the aqueous oxidation of the Si-Si bond of SiH-Si at a corner of a ten-atom cage cut from silicon and capped with H, as on a (111) face (a cluster model of silicon) by H2O2 with F⁻ (3 further explicit waters, etchant at 1 mol/L, its parts already together, multistep oxidation) was studied in B3LYP-D4/C-PCM (remark: this method missed its lab check), where its Gibbs energy rise at 25 °C (between the two points that set ωB97M-V's barrier) equals 105.5 kJ/mol. one Nb atom on suspended single-layer 1T-SnS<sub>2</sub> with a closest-spaced pair of V_S, one per face was studied in rev-vdW-DF2 on r2SCAN+rVV10 geometries (remark: not checked against measurements; a trap on the path costs more to leave), where its barrier to pass through the sheet from where it lands equals 1.22 eV. Hf on Ge's site next to P on Ge's site in alpha-quartz GeO2 (P3121) (charge 0, spin 1/2, about C1 symmetry, nucleus: O with 1 P at 1.53 Å and 1 Hf at 2.23 Å, 2.63 Å from the atom with the most spin) was studied in PBEsol on HSE06 geometries (remark: this charge is never the stable one), where its isotropic ¹⁷O hyperfine coupling a equals -110 MHz, its axial ¹⁷O hyperfine coupling b (A∥ = a + 2b) equals -10.6 MHz, its quadrupole coupling eQVzz/h of ¹⁷O equals -4.02 MHz and its net spin on the atom (in its Voronoi cell) equals 0.098 electrons. Within r2SCAN+rVV10//rev-vdW-DF2, the reaction Pt(CH2CHCH2)2* → Pt(CH2CHCH2)* + CH2CHCH2* on Si-terminated PtSi(011) (axes b < a < c) precovered with 3.8 CH2CHCH2 per nm² (1.58 nm² cell) (remark: the same calculation in rev-vdW-DF2 missed its lab check on clean surfaces' barriers; the layer rearranges into a higher form than its reference, and a lower one may exist; any barrier to entering the layer is left out; no saddle, and the path may rise further) is found to have an energy of the proposed path's top relative to the gas-phase reactant of -2.10 eV. Within optB88-vdW//rev-vdW-DF2, atomic F on tetragonal-phase WSi<sub>2</sub>(112), Si termination, precovered by 16.9 F per nm² (1.24 nm² cell) (remark: the same calculation in rev-vdW-DF2 missed its lab check on clean surfaces; the surface itself rearranges; the layer rearranges into a lower form than its reference; the layer has a lower arrangement that the search missed; may include a further rebuilding of the surface) is found to have an adsorption energy (negative if bound) of -4.55 eV and a change in adsorption energy from the clean surface (positive if weaker) of 1.08 eV. Within harmonic transition-state theory on r2SCAN+rVV10//rev-vdW-DF2, the reaction TiI4* → TiI3* + I* on Al-terminated γ-TiAl(110) precovered with 17.5 Al per nm² (1.37 nm² cell) (remark: the same calculation in rev-vdW-DF2 missed its lab check on clean surfaces' barriers; the energy of spin polarization is rev-vdW-DF2's; the slab's lower magnetic state isn't used; may be too fast, as any rise to the separated fragments isn't counted; DFT didn't follow the whole path) is found to have a log10 of the reaction probability per collision from the gas (300 °C) of 0.0. Zr-doped Σ3 (112)[1-10] symmetric tilt grain boundary in bcc W (most stable site, one solute atom per 0.74 nm²) was studied in DFT (r2SCAN), where its shortest Zr-W distance from the solute equals 2.80 Å, its Bader charge of the Zr solute equals 1.34 e, its Hirshfeld magnetic moment of the Zr solute equals 0.00 μB and its Voronoi volume of the Zr solute equals 17.3 Å³. Within DFT (LDA), polar orthorhombic (Pca21) Hf0.5Zr0.5O2 with Sc on 9.38% of the cation sites and V on 9.38% of the cation sites (stress-free, one quasi-random Hf13Zr13Sc3V3O64 cell, single domain, axis 1 the long one and 3 along the polarization as counted from fluorite) (remark: not checked against measurements; uncertain, as one strain is very soft) is found to have a piezoelectric constant d31 of -3.5 pm/V, a piezoelectric constant d32 of -2.0 pm/V, a piezoelectric constant d15 of -25.6 pm/V and a piezoelectric constant d24 of 3.8 pm/V. Within harmonic transition-state theory on RPBE//rev-vdW-DF2, the elementary step CH<sub>2</sub>CHCH* + O* → CH<sub>2</sub>CCH* + OH* on Rh(100) is found to have a log10 of the forward rate constant in s⁻¹ (200 °C, per site at unit coverages) of 1.1, a log10 of the forward rate constant in s⁻¹ (300 °C, per site at unit coverages) of 3.2, a log10 of the forward rate constant in s⁻¹ (400 °C, per site at unit coverages) of 4.6 and a log10 of the backward rate constant in s⁻¹ (300 °C, per site at unit coverages) of -0.7. Within r2SCAN with HSE06 band edges, a Fe atom occupying a Zr lattice site (Fe<sub>Zr</sub>) in t-ZrO<sub>2</sub> (in the growth that favours it most, with chemical potentials relative to the elements of -2.59 eV for Fe and -8.96 eV for Zr) (remark: not checked against measurements) is found to have a formation energy with Fermi level in mid gap of 0.57 eV. Pca2₁ Hf<sub>0.5</sub>Zr<sub>0.5</sub>O<sub>2</sub> with 3.12% Be on cation sites, compensated by vacancies on 1.56% of O sites (clamped to the polar phase's (001) plane at +2% biaxial strain, in its own lowest orientation, one quasi-random Zr16Hf15BeO63 cell) was studied in DFT (r2SCAN) (remark: not checked against measurements), where its energy relative to the polar Pca21 film equals -15.9 meV per formula unit. Within RPBE//rev-vdW-DF2, H transfer to the surface, AlH<sub>3</sub>(N(CH<sub>3</sub>)<sub>3</sub>)* → AlH<sub>2</sub>(N(CH<sub>3</sub>)<sub>3</sub>)* + H*, on Al-terminated NiAl(100) (remark: this method puts whole depositions too far uphill) is found to have a reaction energy (each species adsorbed separately) of 0.02 eV.